a fcc Cu(100)/rhombohedral LaCuO₂(011̄2) junction, fit 2 was studied in r²SCAN+rVV10 (remark: this method failed a lab check: work of separation), where its work of separation W_sep equals 1.12 J/m2.